Simulation summary

With r2SCAN+D4, we obtain for GeCF8 (F-43m) a volume per atom of 16 Å3/atom.
With PBE, we obtain for half-Heusler ZrNiBi a volume per atom of 21 Å3/atom.